Relaxed structures from a DFT study of Mo on Si's site at the Si core of the Frank partial of vacancy type in SiC (P63mc)

They can include metastable forms and reference structures, such as a clean host or a free molecule. Learned potentials proposed many of the starting structures, and made any amorphous part.

The defect in the dipole's cell (C360MoSi359, net moment 2 μB), relaxed in r2SCAN:
720
Lattice="15.9459 -19.0004 0.0069 16.0182 19.0004 0.1043 0 0 12.3107" pbc="T T T"
C 15.935 -9.074 0.031
Si 19.472 -8.436 0.048
C 14.195 -6.488 0.049
C 21.251 -8.997 0.052
Si 24.798 -8.041 0.065
C 19.479 -6.548 0.069
Si 15.981 -5.93 0.066
Si 21.233 -5.868 0.072
C 16.03 -4.059 0.101
C 21.247 -4.003 0.089
C 10.709 -3.707 0.066
Si 17.793 -3.437 0.104
Si 12.549 -3.336 0.101
C 17.872 -1.564 0.14
Si 21.339 -0.914 0.128
C 8.989 2.864 0.119
C 19.481 3.425 0.141
Si 21.236 3.999 0.127
Si 16.029 4.057 0.146
C 10.688 5.604 0.115
Si 7.117 5.746 0.066
C 16.009 5.931 0.119
C 21.271 5.858 0.099
Si 12.457 6.374 0.117
Si 17.769 6.573 0.11
C 7.126 7.653 0.065
C 12.468 8.253 0.096
C 17.768 8.465 0.089
Si 10.659 8.681 0.087
Si 15.991 9.079 0.09
C 10.662 10.563 0.067
C 12.691 -1.51 0.182
Si 10.98 -0.87 0.233
Si 16.131 -0.934 0.153
C 16.122 0.931 0.181
C 21.239 0.914 0.246
Si 14.387 1.55 0.2
Si 19.516 1.555 0.191
C 14.291 3.41 0.158
Si 10.733 3.745 0.152
C 11.043 0.918 0.29
Si 9.223 1.024 0.396
Si 6.355 0.231 1.224
C 4.493 -0.357 1.348
C 25.269 0.409 1.266
C 7.999 -3.317 1.407
C 2.628 -2.901 1.448
Si 4.457 -2.305 1.42
Si 0.79 0.324 1.432
C 16.783 -16.753 1.474
C 18.618 -14.2 1.521
C 13.233 -14.038 1.505
Si 15.031 -13.488 1.516
Si 20.406 -13.518 1.548
C 15.041 -11.57 1.544
C 9.729 -11.103 1.521
Si 13.285 -10.823 1.538
C 7.945 -8.387 1.503
Si 11.513 -8.147 1.54
C 6.165 -5.673 1.478
Si 7.97 -5.223 1.463
Si 24.209 -1.112 1.497
C 30.894 -0.306 1.549
Si 27.189 0.548 1.497
C 6.349 2.285 1.48
Si 2.665 2.878 1.472
C 20.401 -11.588 1.574
Si 18.607 -10.996 1.562
C 18.598 -9.096 1.581
C 13.265 -8.93 1.555
C 23.924 -8.748 1.602
Si 16.829 -8.457 1.577
Si 22.117 -8.306 1.596
C 16.844 -6.567 1.602
C 22.117 -6.437 1.608
C 11.519 -6.265 1.557
Si 18.609 -5.937 1.611
Si 13.339 -5.832 1.591
Si 23.863 -5.709 1.601
C 18.647 -4.063 1.638
C 13.398 -3.983 1.635
C 23.841 -3.886 1.598
Si 15.182 -3.418 1.645
Si 20.396 -3.404 1.636
Si 9.817 -3.011 1.608
Si 25.496 -2.976 1.59
C 29.109 -2.933 1.576
C 27.365 2.524 1.569
Si 29.188 3.028 1.582
Si 8.038 3.307 1.632
Si 23.863 3.778 1.583
C 8.029 5.218 1.618
C 23.93 5.636 1.596
Si 25.75 5.996 1.609
Si 9.776 6.096 1.645
Si 20.414 6.509 1.64
C 9.796 7.981 1.628
Si 7.981 8.373 1.606
C 15.122 8.423 1.633
C 20.417 8.392 1.622
Si 23.994 8.722 1.612
Si 13.329 8.941 1.631
Si 18.655 9.078 1.624
C 13.319 10.841 1.61
C 18.641 10.977 1.607
Si 11.51 11.298 1.604
Si 22.202 11.416 1.603
Si 16.858 11.634 1.605
C 11.495 13.215 1.593
C 16.841 13.556 1.587
Si 13.217 14.088 1.586
Si 18.639 14.174 1.579
Si 14.972 16.755 1.562
C 15.277 -1.553 1.691
C 20.492 -1.544 1.672
Si 13.55 -0.915 1.719
Si 18.73 -0.935 1.683
C 18.688 0.929 1.729
Si 16.952 1.563 1.719
C 11.678 3.321 1.703
C 16.892 3.44 1.688
C 22.074 3.366 1.661
Si 13.409 3.99 1.692
Si 18.637 4.058 1.679
C 13.371 5.841 1.66
C 18.639 5.934 1.653
Si 15.125 6.537 1.655
C 9.95 -1.179 1.801
C 13.567 0.927 1.75
Si 11.828 1.506 1.804
Si 22.129 1.51 1.791
C 8.764 -0.069 2.045
C 7.282 -0.559 2.611
Si 7.181 -2.51 2.901
Si 3.567 0.306 2.92
C 14.042 -16.691 3.012
Si 15.874 -16.097 3.019
Si 12.381 -13.299 3.05
Si 8.846 -7.849 3.042
C 8.832 -5.949 3.02
Si 5.313 -4.947 3.009
C 5.346 -3.003 2.97
C 1.72 -0.324 2.959
Mo 24.463 1.105 2.984
C 3.587 2.238 3.002
Si 5.404 2.908 3.027
C 15.914 -14.172 3.05
Si 17.713 -13.556 3.064
C 17.717 -11.637 3.094
C 12.383 -11.385 3.073
Si 15.942 -10.969 3.088
Si 21.264 -10.885 3.122
Si 10.636 -10.57 3.063
C 15.935 -9.074 3.109
C 21.252 -8.997 3.129
C 10.599 -8.678 3.072
Si 14.177 -8.366 3.101
Si 19.473 -8.434 3.126
Si 24.797 -8.041 3.142
C 14.196 -6.488 3.127
C 19.482 -6.544 3.147
C 24.798 -6.168 3.14
Si 15.981 -5.929 3.144
Si 10.661 -5.571 3.095
Si 26.519 -5.267 3.137
C 10.709 -3.707 3.144
Si 23.001 -3.31 3.14
C 26.489 -3.331 3.131
Si 28.159 -2.331 3.11
C 23.184 -1.391 3.128
C 28.058 -0.268 3.064
Si 29.965 0.357 3.086
C 24.694 3.118 3.12
Si 26.543 3.308 3.122
C 5.383 4.871 3.08
C 26.603 5.243 3.145
Si 7.117 5.746 3.144
Si 23.076 6.325 3.145
C 7.126 7.654 3.142
C 23.076 8.202 3.149
C 10.662 10.563 3.144
C 21.304 10.847 3.144
C 15.974 10.982 3.148
Si 14.174 11.552 3.144
Si 19.538 11.587 3.142
C 14.147 13.494 3.127
C 19.528 13.507 3.122
Si 15.929 14.188 3.122
C 15.904 16.117 3.102
Si 17.728 16.751 3.089
Si 21.237 -5.863 3.15
C 16.031 -4.059 3.178
C 21.259 -3.992 3.168
Si 17.794 -3.437 3.182
Si 12.549 -3.336 3.178
C 17.873 -1.564 3.218
Si 16.132 -0.935 3.231
Si 21.361 -0.908 3.213
C 8.988 2.864 3.196
C 14.292 3.41 3.236
C 19.489 3.424 3.222
Si 10.733 3.745 3.23
Si 21.247 3.987 3.209
Si 16.03 4.057 3.224
C 10.688 5.604 3.192
C 21.276 5.849 3.18
C 16.009 5.931 3.197
Si 12.457 6.375 3.194
Si 17.77 6.572 3.189
C 12.467 8.254 3.174
C 17.768 8.465 3.167
Si 10.659 8.681 3.164
Si 21.322 8.956 3.156
Si 15.991 9.079 3.168
C 12.691 -1.511 3.259
Si 10.98 -0.87 3.31
C 16.124 0.93 3.261
C 21.271 0.92 3.328
Si 14.388 1.55 3.279
Si 19.532 1.556 3.272
C 11.043 0.918 3.368
Si 9.223 1.024 3.474
Si 6.355 0.231 4.301
C 4.493 -0.357 4.425
Si 7.97 -5.223 4.541
C 7.998 -3.317 4.484
C 2.628 -2.901 4.525
Si 4.457 -2.305 4.498
Si 0.792 0.324 4.509
Si 2.665 2.878 4.549
C 16.784 -16.752 4.552
C 18.618 -14.2 4.599
C 13.235 -14.037 4.584
Si 15.032 -13.487 4.594
Si 20.406 -13.518 4.626
C 15.042 -11.569 4.622
C 9.73 -11.099 4.599
Si 18.607 -10.996 4.64
Si 13.285 -10.822 4.616
C 13.265 -8.93 4.633
C 7.945 -8.386 4.58
Si 11.513 -8.147 4.617
C 11.519 -6.265 4.634
C 6.165 -5.673 4.555
C 30.897 -0.305 4.627
Si 27.235 0.519 4.618
C 6.349 2.285 4.557
Si 14.974 16.755 4.639
C 20.401 -11.588 4.652
C 18.598 -9.096 4.658
C 23.924 -8.747 4.679
Si 16.829 -8.457 4.654
Si 22.117 -8.306 4.673
C 16.844 -6.567 4.679
C 22.117 -6.438 4.687
Si 18.61 -5.936 4.689
Si 13.339 -5.832 4.668
Si 23.864 -5.712 4.68
C 18.648 -4.063 4.715
C 13.398 -3.983 4.713
C 23.843 -3.89 4.681
Si 15.182 -3.418 4.722
Si 20.398 -3.403 4.715
Si 9.817 -3.011 4.686
Si 25.502 -2.992 4.68
C 29.111 -2.933 4.652
C 20.496 -1.542 4.748
Si 24.23 -1.128 4.696
C 25.353 0.355 4.673
C 27.373 2.515 4.657
Si 29.192 3.027 4.663
Si 8.038 3.307 4.709
Si 23.87 3.803 4.675
C 8.029 5.218 4.695
C 23.932 5.651 4.682
C 13.371 5.841 4.738
C 18.64 5.933 4.73
Si 25.754 6.002 4.685
Si 9.776 6.097 4.723
Si 15.124 6.537 4.732
Si 20.415 6.508 4.717
C 9.796 7.981 4.706
Si 7.981 8.373 4.683
C 15.122 8.423 4.71
C 20.417 8.391 4.699
Si 23.994 8.723 4.689
Si 13.328 8.941 4.708
Si 18.655 9.078 4.702
C 13.318 10.842 4.687
C 18.641 10.977 4.685
Si 11.51 11.299 4.681
Si 22.202 11.416 4.681
Si 16.858 11.634 4.683
C 11.495 13.216 4.669
C 16.841 13.556 4.664
Si 13.218 14.088 4.663
Si 18.639 14.174 4.656
C 15.277 -1.554 4.768
Si 13.55 -0.915 4.796
Si 18.734 -0.936 4.759
C 13.567 0.926 4.828
C 18.698 0.929 4.807
Si 16.959 1.563 4.796
C 11.679 3.321 4.78
C 16.895 3.439 4.765
C 22.089 3.359 4.758
Si 13.409 3.99 4.77
Si 18.64 4.057 4.759
C 9.949 -1.179 4.878
Si 11.828 1.506 4.881
Si 22.188 1.511 4.889
C 8.764 -0.069 5.122
C 7.282 -0.559 5.688
C 5.346 -3.002 6.047
Si 7.18 -2.51 5.978
C 1.72 -0.324 6.037
Si 3.567 0.306 5.998
Si 24.515 1.262 6.033
C 14.047 -16.691 6.093
Si 15.877 -16.096 6.097
C 15.915 -14.171 6.128
Si 17.714 -13.555 6.142
Si 12.383 -13.297 6.127
Si 10.637 -10.568 6.14
C 10.6 -8.677 6.15
Si 8.846 -7.848 6.119
C 8.832 -5.948 6.097
Si 5.313 -4.946 6.087
C 3.587 2.238 6.08
Si 5.404 2.908 6.105
C 17.717 -11.636 6.172
C 12.384 -11.383 6.151
Si 15.942 -10.969 6.166
Si 21.264 -10.886 6.199
C 15.935 -9.073 6.186
C 21.252 -8.997 6.207
Si 14.177 -8.366 6.179
Si 19.472 -8.435 6.203
Si 24.798 -8.042 6.22
C 14.195 -6.488 6.204
C 19.48 -6.547 6.225
C 24.8 -6.17 6.218
Si 15.981 -5.93 6.221
Si 21.234 -5.868 6.229
Si 10.661 -5.571 6.173
Si 26.523 -5.269 6.218
C 21.251 -4.002 6.247
C 10.709 -3.707 6.221
Si 22.987 -3.323 6.225
C 26.499 -3.338 6.215
Si 28.169 -2.335 6.193
C 23.145 -1.43 6.218
C 28.099 -0.273 6.16
Si 29.978 0.355 6.173
C 24.701 3.093 6.198
Si 26.549 3.325 6.203
C 5.383 4.871 6.158
C 26.602 5.248 6.221
Si 7.117 5.746 6.221
Si 23.073 6.334 6.225
C 7.126 7.654 6.22
C 23.075 8.208 6.228
C 17.768 8.465 6.244
Si 10.659 8.681 6.242
Si 21.32 8.958 6.234
Si 15.991 9.079 6.245
C 10.663 10.563 6.222
C 21.303 10.849 6.222
C 15.974 10.982 6.226
Si 14.174 11.552 6.222
Si 19.538 11.588 6.22
C 14.147 13.494 6.205
C 19.528 13.508 6.199
Si 15.929 14.188 6.2
C 15.904 16.117 6.18
Si 17.729 16.751 6.167
C 16.031 -4.059 6.255
Si 17.794 -3.437 6.259
Si 12.549 -3.336 6.256
C 17.874 -1.564 6.293
C 12.691 -1.511 6.336
Si 16.133 -0.935 6.307
Si 21.355 -0.913 6.297
C 16.126 0.93 6.336
C 8.988 2.864 6.274
C 14.293 3.41 6.313
C 19.491 3.423 6.3
Si 10.733 3.745 6.307
Si 21.247 3.989 6.293
Si 16.031 4.057 6.301
C 10.688 5.604 6.27
C 16.009 5.931 6.274
C 21.275 5.852 6.259
Si 12.457 6.375 6.272
Si 17.769 6.572 6.266
C 12.467 8.253 6.251
Si 10.98 -0.87 6.388
C 11.042 0.918 6.445
C 21.293 0.917 6.409
Si 14.389 1.55 6.355
Si 19.548 1.552 6.35
Si 9.222 1.024 6.551
Si 6.355 0.231 7.379
C 4.493 -0.356 7.503
C 16.785 -16.752 7.63
C 6.165 -5.673 7.633
Si 7.97 -5.223 7.619
C 7.998 -3.316 7.562
C 2.628 -2.901 7.603
Si 4.457 -2.305 7.575
Si 0.795 0.324 7.589
C 25.282 0.453 7.594
C 6.349 2.285 7.635
Si 2.666 2.878 7.628
C 18.618 -14.2 7.677
C 13.234 -14.037 7.661
Si 15.032 -13.487 7.672
Si 20.406 -13.518 7.704
C 15.042 -11.569 7.699
C 20.401 -11.588 7.73
C 9.73 -11.097 7.676
Si 18.607 -10.997 7.718
Si 13.285 -10.822 7.694
C 18.597 -9.097 7.736
C 13.265 -8.93 7.711
Si 16.829 -8.457 7.732
C 7.945 -8.384 7.658
Si 11.513 -8.146 7.695
C 11.519 -6.264 7.712
Si 13.339 -5.832 7.746
C 29.114 -2.936 7.734
Si 24.228 -1.102 7.726
C 30.905 -0.306 7.709
Si 27.204 0.527 7.673
C 27.37 2.521 7.732
Si 29.191 3.027 7.74
Si 23.876 3.806 7.747
C 11.497 13.213 7.749
C 16.841 13.556 7.742
Si 13.219 14.087 7.743
Si 18.639 14.174 7.734
Si 14.977 16.755 7.719
C 23.924 -8.748 7.757
Si 22.118 -8.307 7.751
C 16.843 -6.568 7.757
C 22.117 -6.439 7.764
Si 18.609 -5.937 7.767
Si 23.866 -5.714 7.759
C 18.645 -4.064 7.793
C 13.397 -3.983 7.79
C 23.845 -3.895 7.759
Si 15.181 -3.418 7.8
Si 20.394 -3.405 7.793
Si 9.817 -3.011 7.764
Si 25.498 -2.977 7.754
C 15.276 -1.554 7.844
C 20.487 -1.543 7.827
Si 18.729 -0.936 7.837
Si 8.038 3.307 7.787
C 16.894 3.439 7.842
C 22.091 3.361 7.835
Si 13.408 3.99 7.847
Si 18.639 4.057 7.835
C 8.029 5.218 7.773
C 23.931 5.651 7.753
C 13.371 5.841 7.815
C 18.639 5.933 7.807
Si 25.753 6.005 7.763
Si 9.776 6.096 7.801
Si 15.124 6.537 7.809
Si 20.413 6.51 7.794
C 9.797 7.98 7.783
Si 7.982 8.373 7.761
C 15.123 8.423 7.788
C 20.416 8.393 7.776
Si 23.994 8.726 7.767
Si 13.329 8.941 7.786
Si 18.654 9.079 7.779
C 13.319 10.841 7.765
C 18.641 10.977 7.762
Si 11.511 11.297 7.76
Si 22.202 11.417 7.758
Si 16.858 11.634 7.761
Si 13.549 -0.915 7.873
C 13.567 0.926 7.904
C 18.699 0.929 7.881
Si 16.96 1.563 7.872
C 11.678 3.321 7.857
C 9.95 -1.179 7.956
Si 11.827 1.506 7.958
Si 22.175 1.514 7.997
C 8.764 -0.069 8.2
C 7.282 -0.559 8.766
Si 24.48 1.279 9.038
C 5.346 -3.002 9.125
Si 7.181 -2.509 9.056
C 1.723 -0.324 9.117
Si 3.568 0.306 9.076
C 14.043 -16.692 9.17
Si 15.875 -16.097 9.175
C 15.914 -14.172 9.206
Si 17.713 -13.556 9.22
Si 12.381 -13.297 9.204
C 17.717 -11.637 9.249
C 12.383 -11.383 9.228
Si 15.942 -10.969 9.244
Si 10.636 -10.568 9.218
C 10.6 -8.676 9.228
Si 8.846 -7.848 9.198
C 8.832 -5.948 9.175
Si 5.313 -4.946 9.165
C 28.072 -0.271 9.224
Si 29.968 0.355 9.245
C 3.587 2.238 9.158
Si 5.405 2.908 9.183
C 5.383 4.871 9.236
Si 17.73 16.751 9.245
Si 21.264 -10.886 9.277
C 15.935 -9.074 9.264
C 21.251 -8.998 9.285
Si 14.177 -8.366 9.257
Si 19.472 -8.436 9.281
Si 24.799 -8.043 9.298
C 14.195 -6.488 9.282
C 19.48 -6.547 9.302
C 24.801 -6.173 9.296
Si 15.98 -5.93 9.299
Si 21.234 -5.867 9.306
Si 10.661 -5.571 9.251
Si 26.522 -5.269 9.294
C 16.029 -4.06 9.333
C 21.251 -4.001 9.323
C 10.709 -3.707 9.299
Si 17.791 -3.438 9.336
Si 12.549 -3.336 9.334
Si 22.989 -3.32 9.295
C 26.494 -3.337 9.29
Si 28.162 -2.334 9.268
C 23.149 -1.425 9.276
C 24.694 3.099 9.265
Si 26.543 3.325 9.278
C 26.6 5.248 9.298
C 10.688 5.604 9.348
Si 7.117 5.746 9.299
C 21.273 5.854 9.334
Si 23.072 6.334 9.3
Si 12.457 6.374 9.35
Si 17.768 6.573 9.343
C 7.127 7.653 9.298
C 23.075 8.208 9.304
C 12.468 8.253 9.329
C 17.767 8.465 9.322
Si 10.66 8.68 9.32
Si 21.32 8.959 9.311
Si 15.991 9.079 9.323
C 10.663 10.561 9.3
C 21.303 10.849 9.299
C 15.974 10.982 9.303
Si 14.175 11.552 9.3
Si 19.538 11.588 9.298
C 14.148 13.493 9.284
C 19.528 13.508 9.277
Si 15.93 14.188 9.278
C 15.906 16.117 9.259
C 17.868 -1.565 9.37
C 12.691 -1.511 9.414
Si 16.129 -0.935 9.384
Si 21.353 -0.913 9.371
C 16.122 0.93 9.41
Si 14.387 1.551 9.431
Si 19.534 1.553 9.431
C 8.988 2.864 9.352
C 14.291 3.41 9.39
C 19.488 3.424 9.377
Si 10.733 3.745 9.385
Si 21.244 3.993 9.367
Si 16.029 4.057 9.378
C 16.008 5.931 9.351
Si 10.98 -0.87 9.465
C 11.043 0.918 9.523
C 21.269 0.917 9.496
Si 9.223 1.024 9.629
Si 6.356 0.231 10.457
C 7.999 -3.316 10.64
C 4.494 -0.357 10.581
C 25.253 0.46 10.602
C 16.784 -16.753 10.707
C 13.232 -14.038 10.738
Si 15.031 -13.488 10.749
C 7.944 -8.385 10.736
C 6.165 -5.673 10.711
Si 7.97 -5.223 10.696
C 2.629 -2.901 10.682
Si 4.458 -2.305 10.653
Si 0.792 0.324 10.665
Si 27.183 0.53 10.736
C 6.349 2.285 10.713
Si 2.665 2.878 10.705
C 18.618 -14.2 10.755
Si 20.406 -13.519 10.781
C 15.041 -11.57 10.777
C 20.401 -11.589 10.807
C 9.73 -11.098 10.754
Si 18.607 -10.997 10.795
Si 13.285 -10.823 10.771
C 18.597 -9.097 10.813
C 13.265 -8.93 10.789
C 23.924 -8.748 10.835
Si 16.829 -8.457 10.81
Si 22.117 -8.307 10.828
Si 11.513 -8.147 10.773
C 16.843 -6.568 10.835
C 22.117 -6.439 10.842
C 11.519 -6.265 10.79
Si 18.608 -5.938 10.844
Si 13.339 -5.832 10.824
Si 23.865 -5.714 10.835
C 23.843 -3.895 10.833
Si 9.817 -3.011 10.841
Si 25.495 -2.976 10.831
C 29.112 -2.934 10.809
Si 24.222 -1.102 10.781
C 30.898 -0.306 10.783
C 27.364 2.519 10.807
Si 29.187 3.026 10.816
Si 23.871 3.806 10.818
C 23.929 5.651 10.828
Si 25.751 6.004 10.841
Si 7.982 8.373 10.839
Si 23.993 8.725 10.845
C 13.319 10.841 10.843
C 18.641 10.978 10.84
Si 11.51 11.297 10.837
Si 22.202 11.417 10.836
Si 16.858 11.634 10.839
C 11.496 13.213 10.826
C 16.841 13.556 10.82
Si 13.218 14.087 10.82
Si 18.639 14.174 10.812
Si 14.974 16.755 10.796
C 18.643 -4.065 10.869
C 13.398 -3.983 10.868
Si 15.182 -3.418 10.878
Si 20.391 -3.406 10.867
C 15.277 -1.553 10.923
C 20.479 -1.547 10.899
Si 18.723 -0.936 10.911
Si 16.95 1.563 10.948
Si 8.038 3.307 10.865
C 11.678 3.321 10.935
C 16.89 3.44 10.919
C 22.084 3.366 10.908
Si 13.409 3.99 10.925
Si 18.635 4.059 10.911
C 8.029 5.218 10.851
C 13.371 5.841 10.893
C 18.638 5.934 10.884
Si 9.777 6.096 10.878
Si 15.124 6.537 10.887
Si 20.412 6.513 10.871
C 9.797 7.98 10.861
C 15.123 8.423 10.866
C 20.416 8.395 10.853
Si 13.329 8.941 10.864
Si 18.654 9.079 10.857
C 9.95 -1.179 11.034
Si 13.55 -0.915 10.951
C 13.567 0.927 10.982
C 18.682 0.928 10.957
Si 11.828 1.506 11.036
Si 22.15 1.517 11.072
C 8.765 -0.069 11.278
C 7.283 -0.559 11.844
Si 7.181 -2.51 12.134
Si 24.449 1.274 12.069
C 14.042 -16.692 12.245
Si 5.313 -4.947 12.242
C 5.346 -3.003 12.203
C 1.72 -0.324 12.193
Si 3.567 0.306 12.154
C 3.587 2.237 12.235
Si 15.874 -16.098 12.252
C 15.913 -14.172 12.283
Si 17.713 -13.556 12.297
Si 12.379 -13.299 12.282
C 17.717 -11.637 12.327
C 12.382 -11.385 12.306
Si 15.942 -10.969 12.321
Si 10.635 -10.57 12.297
C 10.599 -8.678 12.306
Si 14.177 -8.366 12.334
Si 8.846 -7.849 12.275
C 8.832 -5.949 12.253
Si 10.661 -5.571 12.328
Si 28.159 -2.332 12.343
C 23.128 -1.429 12.331
C 28.065 -0.27 12.293
Si 29.964 0.356 12.318
Si 5.404 2.908 12.261
C 24.691 3.091 12.331
C 5.383 4.871 12.313
C 15.904 16.117 12.336
Si 17.728 16.751 12.323
Si 21.264 -10.886 12.355
C 24.799 -6.169 12.374
Si 26.521 -5.268 12.37
Si 22.982 -3.322 12.365
C 26.494 -3.339 12.364
Si 26.536 3.323 12.351
C 26.599 5.245 12.375
Si 23.073 6.328 12.378
C 23.076 8.204 12.383
Si 21.321 8.957 12.389
C 21.304 10.848 12.378
C 15.974 10.982 12.381
Si 14.174 11.552 12.378
Si 19.538 11.587 12.375
C 14.147 13.494 12.361
C 19.529 13.508 12.355
Si 15.929 14.188 12.356
